Computed values

crystal & space group & system & functional & result \\
\hline
HgBeS$_2$ & No. 160 & - & DFT (PBEsol) & direction-averaged hole mass m$_h$ (harmonic mean) 0.332 m_0; polycrystalline shear modulus in the Voigt-Reuss-Hill approximation 28.71 GPa; Hill-averaged Young's modulus 75.79 GPa; polycrystalline Poisson's ratio ν (Hill average) 0.320; longitudinal wave velocity of the polycrystalline aggregate 4.288 km/s \\
VLiTe$_2$ & No. 194 & - & r2SCAN meta-GGA & E$_{form}$ -0.6 eV atom⁻¹ \\
CoRhFeSi & No. 216 & - & HISS & calculated energy band gap 0.0 eV \\
ZnPbS$_2$ & No. 31 & at 1 GPa & HSE06 hybrid DFT & calculated lowest direct bandgap 1.779 eV \\